Relaxed structures from a DFT study of these cases:
- Cu on In's site with added H near the interface of amorphous HfO2 on amorphous In2O3
- Cu on In's site near the interface of amorphous HfO2 on amorphous In2O3

They can include metastable forms and reference structures, such as a clean host or a free molecule. Learned potentials proposed many of the starting structures, and made any amorphous part.

A periodic cell (CuHHf40In51O158, charge +1), relaxed in r2SCAN:
251
Lattice="11 0 0 0 11 0 0 0 26.2338" pbc="T T T"
O 10.924 9.514 0.036
O 9.564 7.156 0.217
Hf 7.745 8.224 0.188
O 5.935 9.508 0.206
Hf 5.601 5.528 0.336
O 0.085 4.61 0.397
In 9.903 0.289 0.589
O 1.123 0.824 0.592
In 1.876 5.76 0.568
O 3.954 6.538 0.611
O 7.795 0.917 0.726
O 2.783 3.714 1.014
O 2.896 9.64 1.182
In 5.798 0.355 1.373
In 0.825 2.951 1.442
O 3.831 1.276 1.598
In 4.494 8.347 1.594
O 6.565 7.28 1.736
O 8.708 9.318 1.684
O 9.961 2.018 1.894
In 10.713 8.318 1.94
In 7.972 2.864 2.044
O 5.634 4.607 2.098
O 1.484 7.215 2.143
In 2.187 0.132 2.49
O 6.151 1.991 2.676
In 4.243 3.06 2.708
O 1.024 4.705 2.953
O 8.307 4.726 2.991
O 5.616 10.016 3.088
O 0.248 10.153 3.089
O 1.409 1.924 3.299
In 7.481 9.014 3.316
In 6.549 5.874 3.49
O 4.29 7.417 3.522
In 10.174 5.3 3.684
In 2.381 6.386 3.826
O 9.991 7.426 3.8
In 10.333 1.402 3.902
O 8.293 1.959 4.114
O 3.541 4.447 4.206
O 2.707 10.465 4.51
In 6.357 0.854 4.566
O 7.14 7.495 4.631
O 4.362 1.907 4.652
In 1.625 3.545 4.691
O 7.913 10.359 4.835
O 10.478 3.373 4.863
In 4.254 8.94 4.989
In 0.825 9.527 5.05
O 6.427 4.835 5.405
O 2.27 7.977 5.386
In 8.308 3.453 5.594
O 1.287 5.529 5.598
O 10.758 0.426 5.674
O 9.193 5.396 5.72
In 8.957 7.434 5.752
In 4.802 3.555 5.863
In 3.227 0.771 6.141
O 5.107 10.599 6.118
O 6.694 2.237 6.281
O 1.893 2.46 6.445
O 10.351 8.852 6.48
In 9.026 10.562 6.556
O 4.676 7.787 6.812
In 10.766 4.765 7.001
In 6.048 6.112 7.099
In 2.605 6.617 7.058
O 4.175 5.066 7.242
O 7.525 7.643 7.35
In 0.366 1.516 7.542
O 9.596 2.951 7.462
O 4.254 2.213 7.589
O 1.851 10.797 7.557
In 6.007 1.118 7.897
O 7.434 10.535 7.876
In 5.865 9.061 8.044
O 10.195 6.474 8.142
O 1.572 4.873 8.155
O 10.122 0.031 8.384
O 7.288 4.93 8.594
In 0.281 9.095 8.554
In 3.078 3.579 8.654
O 1.747 7.597 8.692
O 4.622 10.708 8.944
In 8.425 6.901 9.116
O 1.566 2.121 9.402
In 8.52 3.261 9.379
O 5.863 7.138 9.395
In 2.608 0.231 9.519
O 7.012 1.51 9.718
In 0.639 5.939 9.689
O 9.451 8.767 9.713
O 10.238 4.311 9.891
In 8.601 10.792 9.892
O 6.649 9.432 10.121
O 4.236 4.354 10.209
O 1.243 9.911 10.343
In 6.106 5.218 10.382
O 9.408 1.724 10.804
In 5.525 0.106 10.86
Cu 5.828 8.053 10.977
In 0.248 2.93 11.075
O 8.01 6.658 11.187
O 7.511 3.971 11.323
O 1.565 4.7 11.308
O 0.179 7.131 11.317
O 3.571 0.625 11.385
In 9.397 8.181 11.825
O 5.138 6.641 11.934
In 1.596 8.634 11.87
In 3.475 5.17 12.02
O 8.672 10.165 12.094
In 7.885 2.149 12.297
O 5.413 9.13 12.379
O 6.416 0.75 12.56
O 1.071 1.891 12.744
H 3.577 10.164 12.745
O 2.523 7 12.763
In 3.182 2.022 12.866
O 10.163 4.074 12.912
In 8.325 5.25 12.927
O 4.503 3.55 12.972
In 0.482 5.767 12.996
O 0.059 9.084 13.264
O 3.067 9.53 13.291
O 9.568 6.907 13.522
In 6.986 9.984 13.591
In 10.122 10.868 13.604
Hf 4.374 7.73 13.786
O 9.297 1.715 13.906
O 7.175 3.216 14.034
O 1.615 4.223 14.14
O 4.191 5.75 14.174
O 6.928 5.69 14.407
Hf 0.167 2.848 14.487
O 3.792 1.061 14.594
Hf 5.432 4.182 14.744
O 6.082 8.246 14.739
O 8.789 9.47 14.758
In 2.276 10.657 14.951
O 0.494 0.718 15.087
O 0.687 6.437 15.083
Hf 10.449 8.018 15.215
O 6.967 0.385 15.256
Hf 2.522 5.576 15.504
Hf 8.026 2.3 15.646
O 9.655 3.748 15.618
O 1.18 9.044 15.658
O 3.352 7.476 15.752
O 3.603 3.824 15.884
Hf 7.001 6.949 16.092
O 9.044 6.641 16.188
Hf 4.995 0.75 16.306
O 5.982 2.722 16.272
O 3.815 10.053 16.358
O 0.982 2.672 16.5
O 9.29 0.951 16.59
O 5.683 5.464 16.568
Hf 8.203 10.219 16.649
O 9.928 9.101 16.995
O 7.085 8.624 17.246
Hf 2.456 8.673 17.2
Hf 9.362 4.918 17.255
Hf 0.209 1.028 17.395
O 2.052 5.268 17.42
O 8.075 3.37 17.49
O 6.393 0.127 17.641
Hf 2.656 3.249 17.649
O 3.701 1.36 17.698
O 1.436 10.483 17.895
Hf 6.281 4.178 17.972
O 0.883 7.58 18.083
O 7.615 5.79 18.193
O 4.45 3.666 18.54
O 10.705 4.629 18.67
O 8.568 10.248 18.816
O 1.513 1.812 18.911
O 10.094 1.681 19.01
Hf 10.307 8.719 18.98
O 3.22 9.097 19.107
Hf 6.55 9.778 19.099
Hf 1.339 5.957 19.334
Hf 2.947 0.228 19.355
O 5.885 7.947 19.424
O 2.168 4 19.642
O 3.271 6.33 19.691
O 9.08 7.402 19.782
O 4.949 10.742 19.954
Hf 0.255 3.089 20.104
O 6.205 4.58 20.081
Hf 7.193 6.518 20.192
Hf 8.974 0.665 20.4
O 10.61 10.129 20.364
Hf 4.138 3.801 20.518
Hf 4.094 7.817 20.539
O 7.241 1.881 20.576
O 0.522 7.644 20.581
O 3.734 1.814 20.723
O 7.225 10.326 21.016
O 0.328 5.072 21.137
O 8.506 5.251 21.241
O 2.046 10.84 21.186
O 9.612 2.599 21.302
Hf 5.658 0.877 21.525
O 5.535 6.755 21.532
Hf 7.504 3.59 21.787
Hf 9.937 6.665 21.831
Hf 0.934 9.256 21.825
O 1.139 2.615 21.946
O 3.236 4.796 22.009
O 7.877 7.678 21.972
O 5.414 2.952 22.132
O 2.823 8.176 22.063
O 9.288 0.257 22.355
O 4.297 0.049 22.742
O 10.067 8.65 22.657
Hf 2.508 1.175 22.81
Hf 8.076 9.656 22.871
Hf 1.345 4.557 23.002
Hf 10.253 1.901 23.244
O 6.525 4.858 23.184
O 0.691 6.577 23.183
Hf 6.563 6.867 23.379
O 6.817 0.385 23.505
O 8.219 2.825 23.47
O 0.806 0.653 23.644
Hf 4.497 4.459 23.617
O 6.207 8.9 23.606
O 3.05 2.882 23.837
O 9.244 6.372 23.863
O 1.225 9.116 23.874
O 10.769 3.772 23.972
O 4.631 6.488 23.999
Hf 2.697 7.378 24.017
O 2.529 5.305 24.511
Hf 5.076 10.367 24.521
Hf 10.526 7.957 24.691
O 8.631 9.095 24.799
O 3.128 0.459 24.881
O 3.611 8.958 24.912
O 9.425 1.214 25.001
Hf 7.491 1.845 25.088
In 9.459 4.88 25.378
O 5.024 3.941 25.512
O 6.926 6.614 25.452
O 5.531 1.183 25.584
O 1.361 7.456 25.623
Hf 1.89 10.053 25.67
In 3.589 2.269 25.885
O 7.907 3.649 26.179

A periodic cell (CuHHf40In51O158, charge +1), relaxed in r2SCAN:
251
Lattice="11 0 0 0 11 0 0 0 26.2338" pbc="T T T"
O 10.921 9.522 0.043
O 9.561 7.163 0.217
Hf 7.748 8.229 0.18
O 5.931 9.504 0.216
Hf 5.648 5.489 0.347
O 0.083 4.62 0.402
In 1.888 5.762 0.529
In 9.894 0.299 0.579
O 1.118 0.823 0.607
O 3.99 6.5 0.6
O 7.786 0.935 0.725
O 2.779 3.713 1.021
O 2.9 9.627 1.193
In 5.797 0.344 1.386
In 0.821 2.963 1.452
In 4.505 8.323 1.549
O 3.829 1.271 1.609
O 8.707 9.339 1.677
O 6.602 7.266 1.753
O 9.954 2.031 1.895
In 10.704 8.319 1.944
In 7.96 2.864 2.06
O 5.648 4.583 2.119
O 1.467 7.2 2.127
In 2.18 0.129 2.487
O 6.156 1.97 2.697
In 4.246 3.042 2.72
O 1.008 4.705 2.973
O 8.269 4.673 3.129
O 5.623 9.985 3.099
O 0.249 10.145 3.112
O 1.412 1.926 3.311
In 7.498 8.976 3.308
In 6.493 5.878 3.53
O 4.301 7.352 3.475
In 10.162 5.31 3.718
In 2.372 6.359 3.797
O 9.902 7.423 3.78
In 10.34 1.397 3.891
O 8.3 1.908 4.137
O 3.543 4.415 4.218
O 2.73 10.461 4.492
In 6.395 0.826 4.588
O 4.409 1.871 4.673
In 1.608 3.548 4.709
O 7.082 7.508 4.669
O 10.459 3.372 4.858
In 4.251 8.906 4.899
O 7.913 10.295 4.868
In 0.85 9.541 5.077
O 2.272 7.963 5.335
O 6.416 4.839 5.451
In 8.304 3.469 5.569
O 1.267 5.534 5.603
O 10.78 0.438 5.673
O 9.198 5.417 5.791
In 8.901 7.453 5.771
In 4.816 3.529 5.879
In 3.278 0.755 6.127
O 5.134 10.499 6.093
O 6.721 2.22 6.311
O 1.959 2.496 6.462
O 10.334 8.852 6.472
In 9.049 10.594 6.558
O 4.653 7.74 6.763
In 2.612 6.61 7.03
In 10.762 4.804 7.059
In 6.003 6.084 7.179
O 4.149 5.014 7.263
O 7.498 7.604 7.426
In 0.403 1.522 7.51
O 9.649 2.941 7.464
O 1.917 10.817 7.484
O 4.287 2.16 7.61
In 5.868 9.156 7.761
O 7.468 10.589 7.889
In 6.069 1.189 8.015
O 1.567 4.892 8.163
O 10.231 6.596 8.193
O 10.197 0.004 8.374
In 3.019 3.511 8.609
O 7.307 4.8 8.577
In 0.161 8.957 8.587
O 1.776 7.615 8.653
O 4.7 10.636 8.956
In 8.413 6.686 9.154
O 1.502 2.104 9.365
In 8.59 3.243 9.375
O 5.788 6.796 9.404
In 2.575 0.187 9.455
In 0.712 5.986 9.719
O 9.245 8.823 9.722
O 7.149 1.531 9.768
O 10.236 4.396 9.862
H 7.593 8.932 9.854
O 6.623 9.156 9.928
In 8.783 10.978 9.935
O 4.123 4.156 10.256
O 1.2 9.874 10.302
In 5.997 4.94 10.354
O 9.488 1.792 10.861
Cu 5.784 7.829 10.893
In 5.416 10.87 10.934
In 0.28 2.997 11.082
O 3.576 0.772 11.184
O 8.035 6.694 11.213
O 7.534 3.961 11.326
O 1.535 4.741 11.299
O 0.196 7.234 11.285
In 9.414 8.22 11.843
O 5.079 6.55 11.942
In 1.65 8.716 11.937
In 3.428 5.118 12.076
O 8.655 10.213 12.074
O 5.477 9.044 12.221
In 7.832 2.125 12.3
O 6.369 0.694 12.513
O 1.123 1.948 12.734
In 3.246 1.948 12.816
O 2.462 6.937 12.768
O 10.175 4.115 12.894
In 8.324 5.268 12.923
O 4.508 3.537 12.989
In 0.473 5.831 13.005
O 0.035 9.116 13.274
O 3.099 9.412 13.317
O 9.579 6.926 13.523
In 6.952 9.962 13.601
In 10.1 10.888 13.661
Hf 4.292 7.777 13.751
O 9.29 1.743 13.884
O 7.149 3.211 14.02
O 1.606 4.278 14.132
O 4.172 5.766 14.196
O 6.923 5.698 14.398
Hf 0.195 2.872 14.467
O 3.804 1.075 14.593
O 6.043 8.282 14.691
Hf 5.412 4.203 14.752
O 8.76 9.477 14.756
In 2.31 10.591 14.821
O 0.542 0.734 15.061
O 0.658 6.456 15.133
O 6.956 0.405 15.24
Hf 10.433 8.035 15.238
Hf 2.508 5.605 15.513
Hf 8.024 2.325 15.636
O 9.65 3.767 15.597
O 1.135 9.089 15.689
O 3.327 7.501 15.766
O 3.592 3.845 15.892
Hf 6.967 6.982 16.058
O 9.004 6.664 16.178
Hf 4.967 0.771 16.3
O 5.979 2.747 16.277
O 3.78 10.087 16.375
O 0.975 2.702 16.488
O 9.297 0.959 16.556
O 5.683 5.491 16.574
Hf 8.177 10.243 16.651
O 9.889 9.109 17.006
Hf 9.357 4.94 17.235
O 7.049 8.648 17.225
Hf 2.434 8.709 17.194
Hf 0.214 1.043 17.372
O 2.046 5.288 17.434
O 8.078 3.389 17.478
O 6.385 0.152 17.632
Hf 2.647 3.271 17.647
O 3.691 1.386 17.707
Hf 6.28 4.196 17.972
O 1.387 10.487 17.952
O 0.865 7.597 18.091
O 7.619 5.798 18.207
O 4.442 3.699 18.539
O 10.692 4.647 18.665
O 8.546 10.272 18.817
O 1.501 1.838 18.899
O 10.086 1.688 18.997
Hf 10.305 8.748 18.984
O 3.214 9.114 19.109
Hf 6.529 9.805 19.096
Hf 2.928 0.248 19.349
Hf 1.327 5.977 19.331
O 5.882 7.969 19.424
O 2.154 4.016 19.648
O 3.262 6.335 19.706
O 9.081 7.426 19.789
O 4.934 10.773 19.947
Hf 0.239 3.107 20.09
O 6.2 4.596 20.085
Hf 7.193 6.537 20.182
Hf 8.962 0.685 20.396
O 10.583 10.152 20.384
Hf 4.123 3.832 20.514
Hf 4.084 7.835 20.53
O 7.226 1.904 20.579
O 0.518 7.672 20.589
O 3.722 1.84 20.724
O 7.204 10.35 21.021
O 0.312 5.095 21.137
O 2.035 10.865 21.184
O 9.598 2.62 21.296
O 8.493 5.276 21.252
Hf 5.637 0.906 21.514
O 5.531 6.769 21.523
Hf 7.489 3.614 21.788
Hf 9.928 6.691 21.828
Hf 0.923 9.284 21.827
O 1.123 2.639 21.945
O 3.22 4.813 22.019
O 7.87 7.703 21.977
O 5.399 2.977 22.135
O 2.822 8.206 22.059
O 9.265 0.285 22.359
O 4.291 0.074 22.747
O 10.06 8.674 22.666
Hf 2.491 1.195 22.808
Hf 8.067 9.677 22.872
Hf 1.33 4.576 22.995
Hf 10.239 1.925 23.237
O 6.513 4.876 23.195
O 0.692 6.601 23.182
Hf 6.541 6.886 23.366
O 6.812 0.406 23.529
O 8.205 2.853 23.478
O 0.786 0.671 23.629
Hf 4.486 4.471 23.618
O 6.201 8.92 23.612
O 3.041 2.892 23.845
O 9.252 6.39 23.868
O 1.224 9.137 23.875
O 10.759 3.792 23.974
O 4.61 6.505 23.97
Hf 2.693 7.394 24
O 2.514 5.319 24.519
Hf 5.066 10.386 24.519
Hf 10.524 7.973 24.687
O 8.631 9.114 24.804
O 3.109 0.46 24.886
O 3.614 8.961 24.917
O 9.414 1.249 25.007
Hf 7.474 1.861 25.087
In 9.454 4.893 25.38
O 6.911 6.631 25.446
O 5.022 3.936 25.51
O 5.517 1.185 25.601
O 1.37 7.485 25.623
Hf 1.891 10.04 25.682
In 3.578 2.268 25.89
O 7.874 3.695 26.206

A periodic cell (CuHHf40In51O158, net moment 1 μB), relaxed in r2SCAN:
251
Lattice="11 0 0 0 11 0 0 0 26.2338" pbc="T T T"
O 10.899 9.55 0.021
O 9.54 7.2 0.236
Hf 7.714 8.239 0.166
O 5.922 9.541 0.181
Hf 5.544 5.578 0.29
O 0.008 4.647 0.405
In 9.857 0.298 0.619
O 1.085 0.87 0.591
In 1.825 5.769 0.555
O 3.895 6.581 0.589
O 7.745 0.946 0.749
O 2.729 3.746 1.007
O 2.836 9.684 1.17
In 5.742 0.39 1.37
In 0.775 2.977 1.414
In 4.444 8.394 1.544
O 3.788 1.32 1.592
O 8.67 9.375 1.646
O 6.5 7.29 1.67
O 9.917 2.06 1.881
In 10.692 8.35 1.895
In 7.912 2.875 2.029
O 5.573 4.632 2.053
O 1.457 7.245 2.113
In 2.139 0.181 2.473
O 6.101 2.006 2.7
In 4.193 3.096 2.709
O 0.96 4.735 2.929
O 5.488 9.962 2.988
O 0.199 10.194 3.051
O 8.164 4.673 3.177
O 1.366 1.98 3.291
In 7.415 9.113 3.252
In 6.341 5.979 3.457
O 4.281 7.375 3.482
In 10.111 5.346 3.642
O 9.94 7.452 3.717
In 2.333 6.399 3.778
In 10.305 1.474 3.894
O 8.272 1.952 4.087
O 3.479 4.508 4.183
O 7.077 7.575 4.524
O 2.658 10.538 4.497
In 6.343 0.941 4.624
O 4.307 1.994 4.645
In 1.566 3.594 4.687
O 10.4 3.453 4.85
O 7.867 10.383 4.818
In 4.179 8.98 4.868
In 0.787 9.59 5.012
O 2.217 8.014 5.283
In 8.154 3.638 5.364
O 6.29 5.05 5.425
O 1.193 5.589 5.554
In 8.894 7.555 5.627
O 10.784 0.505 5.653
O 9.105 5.507 5.696
In 4.756 3.652 5.872
O 5.093 10.607 5.936
In 3.271 0.836 6.142
O 6.628 2.409 6.171
O 1.929 2.551 6.446
O 10.316 8.919 6.426
In 9.038 10.679 6.513
O 4.564 8.002 6.81
In 10.666 4.872 6.957
In 5.88 6.389 7.025
In 2.493 6.68 6.985
O 7.451 7.966 7.14
O 4.054 5.191 7.204
In 0.399 1.595 7.543
O 4.267 2.286 7.57
O 9.778 3.023 7.554
O 1.902 10.875 7.559
In 5.885 9.531 7.685
O 7.453 0.024 7.763
O 1.448 4.954 8.144
In 6.188 1.709 8.206
O 9.971 6.458 8.203
O 10.165 0.079 8.351
In 2.959 3.626 8.555
O 6.92 3.681 8.637
O 1.645 7.651 8.592
In 0.407 9.3 8.56
O 4.735 10.884 8.894
In 8.309 7.448 8.991
O 6.316 6.48 9.11
O 1.529 2.174 9.387
In 8.766 3.262 9.44
In 2.718 0.356 9.505
In 0.554 6.06 9.67
O 6.794 9.151 9.661
O 9.623 8.916 9.78
In 8.671 10.837 9.9
O 7.038 1.212 10.15
O 4.154 4.064 10.188
O 10.171 4.521 10.195
In 6.083 4.752 10.278
O 1.425 9.957 10.347
Cu 5.937 7.739 10.598
O 9.523 1.756 10.792
H 9.083 5.79 10.761
In 5.565 10.786 10.889
O 8.445 6.526 10.984
In 0.323 2.968 11.155
O 3.717 0.719 11.269
O 1.561 4.722 11.262
O 7.611 3.953 11.442
O 0.33 7.227 11.358
O 5.222 6.354 11.718
In 9.551 8.208 11.886
In 1.768 8.723 11.94
In 3.487 5.04 11.95
O 5.676 8.942 12.063
O 8.678 10.137 12.123
In 7.768 2.006 12.249
O 2.675 6.911 12.58
O 6.279 0.634 12.679
O 1.193 1.895 12.77
In 3.336 1.873 12.877
O 4.494 3.555 13.05
O 10.285 4.048 12.983
In 0.589 5.77 12.99
In 8.421 5.042 13.162
Hf 4.552 7.664 13.323
O 0.127 9.093 13.313
O 3.257 9.29 13.348
O 9.598 6.854 13.516
In 6.981 9.924 13.619
In 10.127 10.851 13.691
O 9.275 1.691 13.868
O 7.2 3.24 14.054
O 1.657 4.223 14.196
O 6.893 5.742 14.337
O 4.232 5.888 14.322
Hf 0.275 2.815 14.503
O 3.787 1.014 14.677
O 6.031 8.276 14.656
Hf 5.411 4.222 14.782
O 8.795 9.409 14.787
In 2.377 10.442 14.844
O 0.784 6.491 15.018
O 0.59 0.629 15.081
O 6.995 0.359 15.301
Hf 10.476 7.992 15.254
Hf 8.03 2.256 15.635
O 9.681 3.717 15.62
Hf 2.566 5.614 15.625
O 1.216 8.982 15.755
O 3.637 3.862 15.959
Hf 6.962 6.987 16.007
O 9.012 6.603 16.175
O 5.978 2.694 16.278
Hf 4.972 0.712 16.352
O 1.015 2.598 16.509
O 3.386 7.201 16.494
O 3.791 10.023 16.468
O 9.325 0.903 16.568
O 5.809 5.432 16.591
Hf 8.199 10.195 16.678
O 9.919 9.065 17.021
O 7.059 8.596 17.247
Hf 9.357 4.876 17.268
Hf 2.458 8.655 17.345
Hf 0.222 0.968 17.396
O 8.089 3.31 17.485
O 1.855 5.115 17.452
O 6.41 0.11 17.673
Hf 2.642 3.214 17.682
O 3.699 1.331 17.76
Hf 6.307 4.125 17.998
O 0.823 7.518 18.131
O 1.313 10.427 18.098
O 7.673 5.697 18.291
O 4.446 3.671 18.561
O 10.633 4.567 18.745
O 8.556 10.216 18.84
O 1.499 1.797 18.932
O 10.087 1.628 19.022
Hf 10.318 8.717 19.004
Hf 6.529 9.761 19.122
Hf 1.3 5.901 19.344
O 3.18 9.095 19.269
Hf 2.916 0.225 19.411
O 5.871 7.927 19.473
O 2.154 3.955 19.692
O 3.24 6.268 19.708
O 9.091 7.386 19.813
O 4.947 10.771 19.95
Hf 0.231 3.049 20.118
O 6.201 4.547 20.114
Hf 7.203 6.491 20.189
Hf 8.965 0.641 20.418
O 10.566 10.105 20.434
Hf 4.117 3.808 20.531
O 7.227 1.873 20.594
O 0.521 7.626 20.617
Hf 4.073 7.739 20.575
O 3.708 1.815 20.764
O 7.207 10.325 21.033
O 0.313 5.054 21.169
O 2.003 10.851 21.25
O 9.592 2.579 21.319
O 8.488 5.248 21.291
Hf 5.633 0.882 21.526
O 5.529 6.687 21.566
Hf 7.488 3.58 21.8
Hf 9.929 6.663 21.835
Hf 0.924 9.232 21.835
O 1.101 2.589 21.99
O 3.219 4.808 22.036
O 7.864 7.689 21.973
O 2.828 8.137 22.109
O 5.398 2.95 22.156
O 9.274 0.255 22.39
O 4.281 0.045 22.749
O 10.055 8.642 22.677
Hf 2.489 1.173 22.844
Hf 8.059 9.649 22.875
Hf 1.329 4.553 23.018
O 6.525 4.834 23.231
O 0.659 6.569 23.215
Hf 10.242 1.889 23.269
Hf 6.58 6.848 23.374
O 6.803 0.381 23.526
O 8.22 2.832 23.494
Hf 4.494 4.458 23.62
O 6.192 8.883 23.618
O 0.805 0.668 23.754
O 3.025 2.9 23.847
O 9.201 6.38 23.872
O 1.214 9.118 23.878
O 10.753 3.766 23.994
O 4.644 6.473 24.067
Hf 2.693 7.378 24.056
O 2.505 5.311 24.536
Hf 5.067 10.37 24.525
Hf 10.505 7.959 24.695
O 8.614 9.107 24.797
O 3.134 0.482 24.89
O 3.587 8.976 24.935
O 9.394 1.211 25.028
Hf 7.465 1.842 25.089
In 9.408 4.861 25.34
O 6.94 6.604 25.444
O 4.992 3.944 25.522
O 5.505 1.202 25.585
O 1.322 7.466 25.63
Hf 1.847 10.107 25.638
In 3.562 2.302 25.886
O 7.875 3.656 26.191

A periodic cell (CuHHf40In51O158, net moment 1 μB), relaxed in r2SCAN:
251
Lattice="11 0 0 0 11 0 0 0 26.2338" pbc="T T T"
O 10.923 9.532 0.033
Hf 7.73 8.241 0.21
O 5.911 9.546 0.198
Hf 5.471 5.611 0.256
O 9.544 7.197 0.258
O 0.012 4.622 0.403
In 9.861 0.275 0.612
O 1.107 0.871 0.56
O 3.84 6.623 0.612
O 7.767 0.916 0.726
In 1.779 5.786 0.727
O 2.744 3.753 0.99
O 2.861 9.722 1.147
In 5.766 0.415 1.35
In 0.793 2.945 1.379
O 3.812 1.34 1.576
In 4.434 8.419 1.59
O 6.495 7.388 1.733
O 8.699 9.378 1.679
O 9.935 2.029 1.862
In 7.964 2.924 2.004
O 5.578 4.718 2.031
In 10.704 8.395 1.952
O 1.496 7.355 2.195
In 2.171 0.197 2.467
O 6.125 2.091 2.614
In 4.218 3.161 2.66
O 1.037 4.818 2.87
O 8.288 4.811 2.909
O 5.595 10.131 3.084
O 0.224 10.24 3.086
O 1.388 1.996 3.259
In 7.443 9.116 3.305
In 6.537 5.958 3.429
O 4.276 7.545 3.536
In 10.161 5.352 3.612
O 10.003 7.471 3.772
In 10.307 1.458 3.879
In 2.387 6.505 3.866
O 8.275 2.065 4.06
O 3.523 4.577 4.162
In 6.334 0.97 4.498
O 2.693 10.55 4.485
O 4.306 2.058 4.581
In 1.622 3.634 4.625
O 7.159 7.566 4.584
O 10.479 3.451 4.76
O 7.928 10.485 4.776
In 4.265 9.062 5.012
In 0.833 9.618 5.056
O 6.421 4.962 5.354
O 2.28 8.076 5.422
In 8.297 3.545 5.551
O 1.289 5.601 5.576
O 10.731 0.496 5.656
O 9.211 5.452 5.67
In 8.987 7.489 5.7
In 4.796 3.69 5.812
O 5.095 10.802 6.024
In 3.19 0.901 6.08
O 6.658 2.366 6.188
O 1.833 2.556 6.4
O 10.376 8.909 6.454
In 9.014 10.576 6.53
O 4.711 7.962 6.817
In 10.777 4.821 6.967
In 6.063 6.273 7.046
In 2.614 6.7 7.067
O 4.191 5.197 7.204
O 7.603 7.748 7.284
O 9.591 3.017 7.388
In 0.332 1.568 7.508
O 4.228 2.303 7.492
O 1.845 10.862 7.529
In 5.975 1.16 7.738
O 7.416 10.598 7.816
O 1.582 4.946 8.136
O 10.23 6.527 8.1
In 5.899 9.126 8.191
O 10.113 0.071 8.365
O 7.307 5.005 8.513
In 3.035 3.592 8.595
In 0.309 9.169 8.569
O 1.763 7.665 8.704
O 4.627 10.794 8.901
In 8.45 6.955 9.059
O 1.502 2.154 9.328
In 8.472 3.326 9.303
O 5.979 7.248 9.282
In 2.608 0.28 9.503
O 6.966 1.728 9.513
In 0.63 5.984 9.671
O 9.493 8.8 9.684
O 10.204 4.364 9.821
In 8.59 10.835 9.865
O 4.244 4.297 10.12
In 6.064 5.268 10.237
O 6.726 9.751 10.241
O 1.297 9.95 10.418
In 5.576 0.491 10.742
O 9.379 1.776 10.738
In 0.207 2.956 10.988
Cu 6.152 8.073 11.021
O 8.088 6.78 11.147
O 3.627 1.015 11.207
O 7.479 4.093 11.297
O 1.532 4.626 11.274
O 0.279 7.145 11.332
O 5.205 6.45 11.829
In 9.525 8.225 11.807
In 3.488 5.043 11.936
In 1.781 8.592 11.899
O 8.973 10.265 12.047
O 6.604 0.925 12.441
In 8.068 2.384 12.354
O 0.937 1.754 12.641
O 2.649 6.84 12.616
O 6.098 8.753 12.756
O 10.066 4.026 12.877
In 8.243 5.404 12.894
In 3.094 1.971 12.956
In 0.489 5.673 12.971
O 4.428 3.524 13.057
In 10.581 0.081 13.183
O 0.185 9.099 13.298
O 3.307 9.235 13.263
In 7.301 10.237 13.444
O 9.632 6.903 13.484
Hf 4.579 7.595 13.47
O 9.316 1.624 13.938
O 7.236 3.389 14.12
O 1.583 4.057 14.125
O 6.797 5.954 14.322
O 4.127 5.793 14.356
O 3.78 0.942 14.601
Hf 0.151 2.756 14.56
Hf 5.372 4.216 14.783
O 8.639 9.215 14.808
In 2.41 10.33 14.801
O 0.67 0.614 14.991
O 0.745 6.426 14.968
O 6.992 0.38 15.221
Hf 10.456 8.019 15.187
O 5.543 8.12 15.271
Hf 8.013 2.249 15.646
Hf 2.479 5.542 15.622
O 9.691 3.685 15.666
O 1.243 8.916 15.743
O 3.579 3.776 15.943
H 4.973 8.673 15.861
O 9.093 6.561 16.197
Hf 7.021 6.885 16.181
Hf 4.954 0.689 16.307
O 5.955 2.638 16.269
O 3.857 9.887 16.407
O 0.954 2.521 16.531
O 9.303 0.885 16.572
O 5.767 5.334 16.576
O 3.278 7.082 16.56
Hf 8.203 10.148 16.603
O 9.963 9.11 16.99
Hf 9.372 4.849 17.29
O 7.148 8.541 17.339
Hf 0.191 0.885 17.412
O 1.772 5.021 17.446
Hf 2.415 8.591 17.38
O 8.075 3.288 17.5
O 6.389 0.022 17.58
O 3.652 1.233 17.698
Hf 2.611 3.144 17.676
Hf 6.282 4.064 17.998
O 0.8 7.473 18.15
O 1.332 10.367 18.099
O 7.607 5.729 18.194
O 4.436 3.551 18.552
O 10.603 4.528 18.79
O 8.561 10.21 18.824
O 1.498 1.732 18.94
O 10.094 1.582 19.023
Hf 10.287 8.684 18.991
Hf 6.549 9.73 19.098
O 3.197 9.053 19.284
Hf 2.92 0.172 19.427
Hf 1.29 5.85 19.36
O 5.854 7.912 19.498
O 2.154 3.906 19.685
O 3.232 6.235 19.69
O 9.063 7.348 19.785
O 4.971 10.777 19.905
Hf 0.237 2.996 20.127
O 6.192 4.531 20.08
Hf 7.182 6.472 20.199
Hf 8.966 0.599 20.417
O 10.563 10.05 20.427
Hf 4.117 3.744 20.527
O 7.235 1.838 20.572
O 0.498 7.576 20.63
Hf 4.065 7.682 20.605
O 3.684 1.762 20.785
O 7.213 10.284 21.025
O 0.327 5.013 21.175
O 9.599 2.536 21.313
O 8.485 5.209 21.264
O 2.001 10.786 21.254
Hf 5.652 0.833 21.523
O 5.537 6.655 21.596
Hf 7.499 3.537 21.793
Hf 9.92 6.621 21.849
Hf 0.916 9.175 21.853
O 1.105 2.538 21.993
O 3.233 4.767 22.006
O 7.869 7.648 21.964
O 5.413 2.91 22.126
O 2.807 8.06 22.135
O 9.288 0.21 22.384
O 10.05 8.6 22.691
O 4.293 10.979 22.727
Hf 2.514 1.132 22.833
Hf 8.063 9.615 22.88
Hf 1.337 4.517 23.023
O 6.538 4.794 23.225
O 0.605 6.508 23.246
Hf 10.262 1.842 23.263
Hf 6.636 6.801 23.417
O 6.807 0.338 23.497
O 8.236 2.779 23.465
Hf 4.494 4.443 23.609
O 6.207 8.837 23.629
O 0.832 0.609 23.752
O 3.04 2.869 23.827
O 9.129 6.35 23.877
O 1.209 9.054 23.906
O 10.759 3.722 23.991
O 4.692 6.437 24.14
Hf 2.694 7.338 24.113
O 2.546 5.277 24.482
Hf 5.081 10.336 24.525
Hf 10.501 7.923 24.727
O 8.615 9.089 24.812
O 3.164 0.471 24.865
O 3.585 8.961 24.937
O 9.416 1.166 25.008
Hf 7.486 1.812 25.08
In 9.422 4.829 25.336
O 5.524 1.19 25.55
O 4.993 3.938 25.518
O 6.946 6.6 25.501
Hf 1.853 10.126 25.619
O 1.302 7.374 25.655
In 3.579 2.293 25.872
O 7.912 3.598 26.141
